rev-vdW-DF2 predicts that the band of the bend of OH bonded to Hf (mixed with the bend of OH bonded to two Hf; the higher in wavenumber of 2 such; one mode per cell) on amorphous HfO2 with 6.7 OH/nm² (1.2 nm² cell) (remark: such values missed their lab check in r2SCAN+rVV10; one small patch, and a learned potential made the glass) has a harmonic wavenumber of 818 cm-1.
optB88-vdW//rev-vdW-DF2 predicts that bond scission in SiH3N(CH3)2* yielding SiH2N(CH3)2* + H* on Si-terminated CoSi2(111) after adsorption of an additional 16.1 Si atoms nm⁻² (1.12 nm² cell) (remark: the same calculation in rev-vdW-DF2 missed its lab check on clean surfaces' barriers) has an activation barrier from the adsorbed reactant of 0.52 eV and an energy of the transition state relative to the gas-phase reactant of -0.30 eV.
r²SCAN predicts that an In atom (bonded to 5 O; to 6 O without the defect; 2.39 Å from the defect) at an O vacancy (charge 0; the missing O was bonded to 3 In; nearest metals In at 1.7 Å, In at 2.1 Å, In at 2.4 Å, Ga at 2.9 Å and Ga at 3.5 Å) in amorphous InGaZnO4 quenched at 3 K/ps (remark: not checked against measurements; a learned potential made the glass; with the core hole its sign may differ) has an initial-state In 1s binding-energy shift (relative to its element's mean in the defect-free film) of 0.90 eV and an initial-state In 1s binding-energy shift (relative to the same atom without the defect) of 0.77 eV.
rev-vdW-DF2//r²SCAN+rVV10 gives the etch step *AuF + *F → AuF2(g) (the Au is an adatom, and takes F from the terrace) on Au(111) with 7.7 F per nm² on its terrace (1.16 nm² cell) (remark: not checked against measurements; its electronic state is in doubt; the initial surface has a lower form; the open-shell product is less sure) a reaction energy (to the separated products) of 0.67 eV.
r²SCAN-D4//ωB97X-D3(BJ) predicts that the gas-phase dissociative ionization e⁻ + Mo(C4H6) → Mo⁺ + 1,3-C4H6 + 2 e⁻ (ligand: butadiene) (remark: not checked against measurements; a ground state's spin is unsure) has a thermochemical threshold energy at 0 K of 8.58 eV.
PBEsol on r²SCAN geometries predicts that S substituting for Rh at the (111) coherent twin boundary in Rh [Fm-3m, no. 225] (remark: not checked against measurements; a lower structure may be missing) has a segregation energy (on the site nearest the fault plane, negative if bound) of -0.104 eV.
B3LYP-D4/C-PCM gives the fourth transition state in the aqueous cleavage of the Si-O bond of SiF3-OSi(CH3)3 (a cluster model of a silylated oxide or low-k film) by water (helped by H3PO4) (3 further explicit waters, etchant at 1 mol/L, associative path; at this point: Si-O breaks) a Si-O distance (bond to the leaving group) of 2.177 Å and a magnitude of the imaginary frequency of 144 cm-1.
GGA-PBEsol gives a 6-atom Al cluster on monolayer WS2 (lowest form found, unreacted with the surface) (remark: the same calculation in r2SCAN+rVV10 missed its lab check; a larger cell may hold a lower, longer shape) a binding energy per atom against isolated adatoms (positive if bound) of 1.15 eV, an energy to detach one atom as an isolated adatom of 2.14 eV, an energy per atom relative to the bulk metal of 1.34 eV, a binding energy per atom against free atoms (positive if bound) of 2.47 eV, an energy to split into adsorbed clusters of 4 and 2 atoms of 2.83 eV and an energy to split into adsorbed clusters of 3 and 3 atoms of 3.51 eV.
transition-state theory on optB88-vdW//r²SCAN+rVV10 (no better than guessing on published processes) predicts that the initial uptake of bis(tert-butylimido)bis(dimethylamido)molybdenum after the inhibitor trimethoxy(propyl)silane (100 Pa; a layer with a one-molecule gap in each cell wherever it stays) on adsorbate-free W(110) against non-crystalline Si3N4 with 4.3 NH2 and 4.3 NH per square nanometre (precursor at 10 Pa) (remark: r2SCAN+rVV10 missed its lab check on sticking probabilities; first steps on ideal surfaces, not a film's selectivity; one patch of a glass that a learned potential made; the limits are for a further step that takes 1 s or no time; the slab has a lower form; this approach missed its lab check on selectivity) has a lower limit of log10 of the uptake rate on W(110) over that on Si3N4 (150 °C) of 1.1 and a upper limit of log10 of the uptake rate on W(110) over that on Si3N4 (150 °C) of 2.8.
HSE06 ΔSCF on r²SCAN+rVV10 geometries gives a C atom (in a molecule with no bond to the surface; bonded to 3 H and C) of intact adsorbed EtSH on amorphous SiO2 with 4.1 OH groups/nm² (coverage 0.69 per nm²) (remark: its lab check passed, but had no case like this; one small patch, and a learned potential made the glass; the surface is metastable, as it has a lower form) a core-level C 1s binding energy (from the vacuum level of the adsorbate-free surface, calibrated to one measured line) of 290.09 eV.
B2GP-PLYP-D3(BJ)//ωB97X-D3(BJ) predicts that the gas-phase dissociative ionization e⁻ + InBr3(NCMe) → InBr3⁺ + MeCN + 2 e⁻ (NCMe: acetonitrile) (remark: not checked against measurements) has a thermochemical threshold energy at 0 K of 11.04 eV.
r²SCAN gives La_i in a-SiOCN:H (11% H) (mean over cells' lowest sites) (remark: not checked against measurements; the glass is a bond-switching model) a transition level above valence band (+3/+1) of 0.86 eV.